Computed values

Crystal & Case & Functional & Remark & Nearest-neighbor Mn-Cu distance (shortest) [Å] & QTAIM (Bader) atomic charge of the Mn solute [e] & Dilation normal to the GB plane relative to the clean GB [Å] & Manganese solute magnetic moment [Bohr magnetons] \\
\hline
Mn at the Σ7 (111) twist grain boundary in fcc Cu & substituting for Cu, 2.58 solute atoms per nm² & DFT (r2SCAN) & the solute changed the boundary's structure & 2.47 & 0.70 & 0.04 & 3.89 \\